Simulation summary

Calculations on Dy6SeO12 (R-3, no. 148) with DFT (r2SCAN) yield a minimum selenium–oxygen bond distance d_min of 1.84 angstrom and a minimum dysprosium–oxygen bond distance d_min of 2.17 angstrom.